Computed values

With r2SCAN+rVV10, we obtain for the (120) ZnBe₄Te₅ surface (I4̄, No. 82) a surface energy σ of 0.6 J/m^2.